orthorhombic niobium ruthenium oxide NbRuO4 (space group No. 65) by TPSS => density of states within about 0.2 eV of the Fermi level 0.638 states/eV per atom
NiAs-type molybdenum mononitride (space group No. 194), -0.8% (11-20) biaxial strain by PBEsol => density of states within about 0.2 eV of the Fermi level 0.455 states/eV per atom, mean Fermi velocity 7.068 10⁵ m/s, energy relative to the unstrained cell 3.228 meV/atom, mean in-plane stress, positive in tension -6.285 GPa
InNaO (space group P4/mmm) by rSCAN => density of states within about 0.2 eV of the Fermi level 0.203 states/eV per atom, mean Fermi velocity 5.807 10⁵ m/s
Y2AlAs3 (space group P-6m2) by PBEsol => density of states within about 0.2 eV of the Fermi level 0.205 states/eV per atom
hexagonal niobium molybdenum nitride NbMoN2 (space group No. 187) by RPBE => density of states within about 0.2 eV of the Fermi level 0.422 states/eV per atom
tetragonal zirconium titanium vanadium nitride ZrTi3VN5 (space group No. 107) by r²SCAN => density of states within about 0.2 eV of the Fermi level 0.431 states/eV per atom, spin polarisation near the Fermi level 9.02 %, largest spin moment on one atom 1.383 μB
rhombohedral TaNbCN (space group No. 160) by WC => density of states within about 0.2 eV of the Fermi level 0.301 states/eV per atom, mean Fermi velocity 7.897 10⁵ m/s
Ti6BSi2 (space group P-62m), +1% biaxial strain in the (0001) plane by r²SCAN => density of states within about 0.2 eV of the Fermi level 0.567 states/eV per atom
tetragonal zirconium vanadium nitride ZrVN2 (space group No. 123) by PBE => density of states within about 0.2 eV of the Fermi level 0.708 states/eV per atom, mean Fermi velocity 3.870 10⁵ m/s
CuSn3O4 (space group P4mm) by rev-vdW-DF2 => density of states within about 0.2 eV of the Fermi level 0.216 states/eV per atom
BaCaAl7Ga (space group P2), -2% biaxial strain in the (010) plane by PBE (remark: doubtful) => density of states within about 0.2 eV of the Fermi level 0.233 states/eV per atom
CoNiGeSi (space group P4mm), +1.5% biaxial strain in the (100) plane by RPBE => density of states within about 0.2 eV of the Fermi level 0.504 states/eV per atom, mean Fermi velocity 3.329 10⁵ m/s
rhombohedral HfMoCN (space group No. 160) by PBEsol => density of states within about 0.2 eV of the Fermi level 0.389 states/eV per atom, mean Fermi velocity 5.212 10⁵ m/s
GdNi5 (space group P6/mmm) by TPSS => density of states within about 0.2 eV of the Fermi level 0.954 states/eV per atom, spin polarisation near the Fermi level -24.68 %, largest spin moment on one atom 6.684 μB
Cu2MnGaSe4 (space group I-4), +1.6% biaxial strain in the (001) plane by PBE => density of states within about 0.2 eV of the Fermi level 0.355 states/eV per atom, spin polarisation near the Fermi level 98.88 %, largest spin moment on one atom 3.946 μB, energy relative to the unstrained cell 1.979 meV/atom, mean in-plane stress, positive in tension 0.869 GPa
rhombohedral CuGaO2 (copper(I) gallium oxide) (space group No. 160) by PBE => density of states within about 0.2 eV of the Fermi level 0.383 states/eV per atom, mean Fermi velocity 1.697 10⁵ m/s